Computed values

1. TlSnBr3 (R3c): r²SCAN (remark: doubtful: it relaxed to a cell whose proportions differ from the given one's by over 8%) mean atomic volume 38.2 Å³/atom
2. tetragonal Pd4Au3Al (I4/mmm): GGA-PBEsol bulk modulus B 186 GPa